DFT results

Within r²SCAN, ZrHfTiO in Immm is found to have an energy of formation of -1.52 eV/atom.
Within r²SCAN, TiCu2Ni2 in I4/mmm is found to have an energy of formation of -0.02 eV/atom.
Mg2Ge in P4/nmm was studied in r²SCAN, where its energy of formation equals -0.22 eV/atom. When Mg2Ge (Fm-3m) is measured, the formation enthalpy is -27.53 kcal/mol (298 K).
Within SevenNet-0 (machine-learned potential), Zn2PdNiRh2Ca4 in No. 8 is found to have an energy of formation of -0.50 eV/atom.
Ga3InSb2As2 in No. 156 was studied in LDA (remark: doubtful: it includes the strain energy of another functional's geometry), where its energy of formation equals -0.16 eV/atom.
Within HSE, MgCuAl4 in C2/m is found to have an energy of formation of 0.00 eV/atom.
TaZn2Si (tantalum zinc silicide) in No. 123 was studied in r²SCAN+D3(BJ)-ATM, where its energy of formation equals -0.05 eV/atom.
Within r²SCAN, InAl3S4Se2 in No. 8 is found to have an energy of formation of -1.07 eV/atom.
Within GGA-PBEsol, La2BiAs (lanthanum bismuth arsenide) in No. 166 is found to have an energy of formation of -1.28 eV/atom.
Within GGA-PBEsol, BeF2 (beryllium fluoride) in No. 122 is found to have an energy of formation of -3.26 eV/atom. When BeF2 (phase not stated) is measured, the formation enthalpy is -1026.8 kJ/mol (298 K).
Pt2SSeTe2 in No. 160 was studied in rVV10, where its energy of formation equals -0.02 eV/atom.
Bi3YO4Se2 in No. 38 was studied in r²SCAN, where its energy of formation equals -1.63 eV/atom.